When calcium ferrite-type SrIn<sub>2</sub>O<sub>4</sub> (ε_[001] = +2.4%, uniaxial) is calculated with PET-MAD-S 1.6+D3(BJ) (machine-learned potential), the energy relative to the unstrained cell is 4.381 meV/atom and the uniaxial stress, positive in tension is 4.445 GPa. We ran PET-MAD-S 1.6+D3(BJ) (machine-learned potential) on LaClBrI (space group R3m) and found that its volume is 33.3 Å³ per atom. We ran r2SCAN on ordered Rb<sub>0.5</sub>Li<sub>0.5</sub>Br (space group Immm) (ε_[100] = +0.75%, uniaxial) (remark: without LO-TO splitting) and found that its highest zone-center phonon is 369 cm⁻¹. When ordered PdAl<sub>0.5</sub>In<sub>1.5</sub> (space group Pn-3m) is calculated with PET-OMAD-S (machine-learned potential), the bulk modulus is 92 GPa. We ran WC on L12 VCo<sub>3</sub> and found that its density of states within about 0.2 eV of the Fermi level is 0.846 states/eV per atom and its mean Fermi velocity is 2.800 10⁵ m/s. We ran r2SCAN on NbW (space group Fd-3m) and found that its phonon-limited resistivity at 300 K is 6.0 μΩ cm. When Ti<sub>4</sub>Bi<sub>2</sub>SbAs<sub>5</sub> (space group Pm) is calculated with HSE06, the formation energy is -0.47 eV per atom. When Cr<sub>2</sub>Mn<sub>3</sub>Al (space group P4/mmm) is calculated with revTPSS, the volume is 11.1 Å³ per atom.